First-principles data

Within r2SCAN meta-GGA, Ti4CoAl7 in Pmmm (remark: not the ground state) is found to have a DOS within ~0.4 eV of E$_{F}$ of 0.518 states/eV per atom, a spin polarisation near the Fermi level of -9.59 % and a largest single-site spin moment (m$_{max}$) of 1.689 Bohr magnetons.
Within rSCAN, Cu4 K1 S3 in P4/mmm (remark: doubtful) is found to have a DOS within ~0.4 eV of E$_{F}$ of 0.396 states/eV per atom.
Within DFT (PBEsol), Pb in Fm-3m (remark: doubtful) is found to have a DOS within ~0.4 eV of E$_{F}$ of 0.489 states/eV per atom.
A neutral Al vacancy (next to 4 Al and 3 Rh) in Rh2Al5 in P63/mmc (28-atom cell) was studied in SCAN, where its DOS within ~0.4 eV of E$_{F}$ equals 0.307 states/eV per atom.